{"compound": "bare α-Al2O3(0001)", "system": "reaction MoF6 → MoF5* + F* (dissociative adsorption), 1.37 nm² cell", "method": "r2SCAN+rVV10", "remark": "other bonds change too", "zero-point vibrational energy (ZPVE) correction to the reaction energy of the product relative to the separated reactants [eV]": 0.03}
{"compound": "SiF4* → SiF3* + F* on Mo(111)", "method": "r2SCAN+rVV10//rev-vdW-DF2", "remark": "not checked against measurements", "energy of reaction with all species adsorbed separately [eV]": -1.73}
{"compound": "CH3C(CH)NCHCHNC(CH2)CH3 adsorbed on NiAl(110) exposing both Al and Ni atoms", "method": "r2SCAN+rVV10//rev-vdW-DF2", "remark": "the same calculation in rev-vdW-DF2 missed its lab check", "formation energy E_f with respect to gaseous CH4, NH3 and H2 [eV]": 9.56}
{"compound": "reaction Ru(hfac)2(CO)2* + O* → Ru(hfac)(CO)2* + CF3C(O)2CHC(CF3)O* on Ru(0001)", "system": "hfac: hexafluoroacetylacetonate", "method": "optB88-vdW//rev-vdW-DF2", "remark": "this method puts whole depositions too far uphill", "energy of reaction with all species adsorbed separately [eV]": -0.23}